{"compound": "SrCo3(CO3)4", "space_group": "R3", "method": "r²SCAN+U", "elastic stiffness C11 [GPa]": 203, "elastic stiffness C12 [GPa]": 117, "elastic stiffness C13 [GPa]": 77.4, "elastic stiffness C33 [GPa]": 124, "elastic stiffness C44 [GPa]": 32.1, "elastic stiffness C14 [GPa]": 19.8}
{"compound": "La3MgO", "space_group": "Cmmm", "method": "r²SCAN+rVV10", "elastic stiffness C44 [GPa]": 35.0, "elastic stiffness C55 [GPa]": 32.1, "elastic stiffness C66 [GPa]": 22.4}